First-principles data

compound, space group, case, functional, remark, calculated energy band gap [eV], experimental value
SrSe (strontium selenide), Fm-3m, applied [001]–[110] shear of +3.6%, GW (G₀W₀@PBE), -, 3.29, "unstrained SrSe (NaCl type, Fm-3m): optical gap = 3.73 eV (300 K, absorption edge)"
Sc2SSeTe, -, sheet, DFT-HSE06, -, 1.77, -
rock-salt MgSe, Fm-3m, -, DFT-HSE06, -, 2.61, "MgSe (zinc blende, F-43m): band gap = 4.05 eV (300 K)"
ordered Ge1.5Si1.5N4, Pm, ε_biax = -1.6% in the (001) plane, HSE06@PBE, -, 5.07, -
ordered Mg0.75Zn0.25S, Pm-3m, -, DFT-PBE, doubtful: the gap is so narrow that the bands may be crossed or inverted, 0.14, -
HgCd3S2Se2, P3m1, +3% biaxial strain in the (0001) plane, DFT-r2SCAN, -, 0.57, -
bixbyite In2O3, Ia-3, -, HSE06@PBE, -, 2.54, "band gap = 2.8 eV (cubic, direct)"
BiLi2SbF12, P-1, -, DFT-PBEsol, -, 2.43, -
ordered Cd0.5Zn0.5SiS3, R3, -, RPBE, -, 1.61, -
YPaO4 (yttrium protactinium oxide), I4_1/amd, "(001) plane strained biaxially by +4.5%, remaining dimensions unchanged", DFT-HSE06, -, 4.04, -
Li8HfO6 (lithium hafnium oxide), R-3, "ε_[0001] = +1%, uniaxial", DFT-PBE, -, 5.42, -
PbCdSeTe, R3m, -, DFT-HSE06, -, 0.46, -
HfIr3Rh3As4 (hafnium iridium rhodium arsenide), Amm2, -, rev-vdW-DF2, -, 0.00, -
PbMgSSe, R3m, at 6 GPa, GW (G₀W₀@PBE), -, 2.17, -
AlSi3, P-6m2, -, DFT-PBEsol, -, 0.00, -
Si2N2O, Cmc2_1, ε_biax = +1.5% in the (010) plane, DFT-PBEsol, -, 4.56, -